{"formula": "ScGe2SbSe5", "sg": "No. 156", "xc": "PBE0", "theoretical smallest direct gap [eV]": 1.606}
{"formula": "In5PAs4", "sg": "No. 8", "xc": "DFT-r2SCAN", "theoretical smallest direct gap [eV]": 0.250}
{"formula": "GeSnO4", "sg": "No. 216", "xc": "PBE0@PBE", "theoretical smallest direct gap [eV]": 4.738}
{"formula": "ScGaN2", "sg": "No. 33", "case": "using the ScAlN2 cell parameters", "xc": "DFT-PBE", "theoretical smallest direct gap [eV]": 3.233}
{"formula": "W2MoSi6", "sg": "C222", "case": "+1.6% biaxial strain in the (100) plane", "xc": "r²SCANh", "theoretical smallest direct gap [eV]": 1.080}
{"formula": "NaTlO", "sg": "P63mc", "case": "-0.5% biaxial strain in the (0001) plane", "xc": "DFT (LDA)", "theoretical smallest direct gap [eV]": 1.527}
{"formula": "vacancy-ordered double perovskite Cs2TeCl6", "sg": "Fm-3m", "case": "-1.5% uniaxial strain along [110]", "xc": "HSE06@PBE", "theoretical smallest direct gap [eV]": 3.603}
{"formula": "4H-ZnS", "case": "P63mc before relaxation", "xc": "B3PW91", "theoretical smallest direct gap [eV]": 3.395, "experiment": "band gap = 3.85 eV (4H)"}
{"formula": "cubic perovskite PbTiO3", "case": "Pmmm initial structure", "xc": "revPBE", "theoretical smallest direct gap [eV]": 1.636}
{"formula": "Hf3SnO8", "sg": "No. 38", "xc": "HSE06@PBE", "theoretical smallest direct gap [eV]": 4.934}
{"formula": "SnSi5C6", "sg": "No. 156", "xc": "GLLB-SC", "theoretical smallest direct gap [eV]": 3.185}
{"formula": "Ag2Si2O5", "sg": "No. 3", "xc": "HSE06@PBE", "theoretical smallest direct gap [eV]": 3.179}
{"formula": "LaYO3", "sg": "No. 156", "xc": "HSE03", "theoretical smallest direct gap [eV]": 5.746}
{"formula": "LiAgGeO3", "sg": "No. 25", "case": "uniaxial ε_[001] = +1%, ε⊥ = 0", "xc": "DFT-PBE", "theoretical smallest direct gap [eV]": 1.063}
{"formula": "1T-HfS2", "sg": "No. 164", "case": "-1.5% biaxial strain in (0001), no Poisson relaxation", "xc": "GW (G0W0@PBE)", "theoretical smallest direct gap [eV]": 2.660}
{"formula": "MgCdZn2O4", "sg": "No. 8", "case": "uniaxial strain ε = +3% along [010]", "xc": "DFT-PBE", "theoretical smallest direct gap [eV]": 0.955}